crystal  space group  case  method  hole effective mass (harmonic mean over directions) [m_0]  experimental value
rock-salt strontium monotelluride  -  -  WC  0.329  -
greenockite (cadmium monosulfide)  -  pressure: 6 GPa  GGA-PBEsol  0.333  CdS (P63mc) at ambient pressure: hole mass 0.8 m_e (300 K)
wurtzite aluminium nitride  -  -  PBE+D3(BJ)  0.668  -
cubic indium monophosphide  No. 216  -  GGA-PBE  0.100  hole mass 0.64 m_e